Calculated properties

Q: What does vdW-DF2 give for BeCdSn4Zn2Te8 [P-1] (remark: doubtful: it includes the strain energy of another functional's geometry)?
A: The mixing energy relative to CdSn2ZnTe4 and BeSn2ZnTe4 in the C2/m structure is 5.501 meV per atom.